isolated Zn adatom on one pseudomorphic Zn layer grown on Cu(111) by r2SCAN+rVV10 (remark: the added element's arrangement is assumed) -> distance to the nearest Zn atom (at its lowest site) 2.56 Å, height above the clean surface's outermost atom (at its lowest site) 1.96 Å, Bader charge (at its lowest site) 0.10 e, magnitude of its Hirshfeld spin moment (at its lowest site) 0.00 μB, energy in the hcp hollow less that in the fcc hollow 0.007 eV